Calculated properties

Crystal & Space group & System & Method & Result \\
\hline
LuScCu2O2Te2 & P4mm & - & HSE06 hybrid DFT & calculated smallest direct gap 2.003 eV \\
In$_{3}$Al$_{3}$P$_{2}$As$_{4}$ & P3m1, #156 & - & HSE06 hybrid DFT & calculated smallest direct gap 1.326 eV; hole effective mass m$_{h}$* harmonically averaged over directions 0.220 m0; G$_{VRH}$ 37.37 GPa; Hill-averaged Young's modulus 95.12 GPa; stiffness matrix element C11 125.0 GPa; stiffness matrix element C12 43.96 GPa \\
AgCuCdSiTe$_{4}$ & I$\bar{4}$, #82 & -1% biaxial strain in the (110) plane & CAM-B3LYP+SOC & calculated smallest direct gap 3.262 eV; E$_{strained}$ − E$_{unstrained}$ 1.660 meV/atom; mean in-plane stress σ$_{∥}$ (positive = tensile) -0.884 GPa \\
Cs2KRbAu2P2 & Pm & - & GW (G0W0 from r2SCAN) & calculated smallest direct gap 1.741 eV \\
Sr$_{6}$SiGeO$_{2}$ & Imm2, #44 & at 1 GPa & revPBE0 & calculated smallest direct gap 1.262 eV \\
Sr$_{2}$HfS$_{4}$ & Pbam, #55 & -0.5% uniaxial strain along [010] & GW (G0W0 from HSE06) & calculated smallest direct gap 2.912 eV \\
rhombohedral RbK4CuSb2 & R-3m & - & HSE06 hybrid DFT & calculated smallest direct gap 1.577 eV \\
TlLiCd$_{3}$O$_{4}$ & Cm, #8 & - & TASK & calculated smallest direct gap 2.216 eV \\